compound  symmetry  functional  remark  result
C4MgSr  Cmmm  LDA  -  directionally averaged hole effective mass (harmonic mean) 1.316 m_0
Ag3Se4Ta  P-43m  PBEsol  -  directionally averaged hole effective mass (harmonic mean) 0.600 m_0; GH 12.00 GPa; modulus of elasticity (Hill average) 31.13 GPa; elastic modulus C11 53.04 GPa; elastic modulus C12 11.82 GPa
K2H2Te  C2/c  LDA  -  directionally averaged hole effective mass (harmonic mean) 2.620 m_0
H6RhY  R-3m  r2SCAN  -  directionally averaged hole effective mass (harmonic mean) 0.265 m_0; GH 48.39 GPa; modulus of elasticity (Hill average) 121.3 GPa; elastic modulus C11 167.2 GPa; elastic modulus C12 45.03 GPa
ordered Mg0.2Zn0.8S0.2Se0.8  I-4m2  LDA  -  directionally averaged hole effective mass (harmonic mean) 0.276 m_0
Cu2NaTe2Tl  P-3m1  r2SCAN  -  directionally averaged hole effective mass (harmonic mean) 0.391 m_0
PbGe4S2Se3  R3m  HSE06  doubtful  directionally averaged hole effective mass (harmonic mean) 0.183 m_0
Br2Cl2Cs2Ge  I4/mmm  mBEEF  -  directionally averaged hole effective mass (harmonic mean) 0.318 m_0
ordered Mg0.125Cd0.25Zn0.625O  P3m1  r2SCAN  -  directionally averaged hole effective mass (harmonic mean) 0.765 m_0
AsLuO8PY  I-4m2  PBEsol  -  directionally averaged hole effective mass (harmonic mean) 3.272 m_0; GH 63.25 GPa; modulus of elasticity (Hill average) 165.8 GPa; elastic modulus C11 262.9 GPa; elastic modulus C12 40.97 GPa
BaI6LaNa  P3  PBEsol  doubtful  directionally averaged hole effective mass (harmonic mean) 0.633 m_0
Ca4F4STe  C2/m  r2SCAN  doubtful  directionally averaged hole effective mass (harmonic mean) 0.661 m_0
ordered ZnSe0.625Te0.375  P3m1  PBEsol  -  directionally averaged hole effective mass (harmonic mean) 0.267 m_0; GH 25.88 GPa; modulus of elasticity (Hill average) 67.55 GPa; elastic modulus C11 94.18 GPa; elastic modulus C12 42.87 GPa
BaCdOPo  P63mc  AM05  -  directionally averaged hole effective mass (harmonic mean) 0.198 m_0
Al2F6MoNa  Fm-3m  PBEsol  doubtful  directionally averaged hole effective mass (harmonic mean) 6.521 m_0
AgGeNS  C2/c  WC  doubtful  directionally averaged hole effective mass (harmonic mean) 1.946 m_0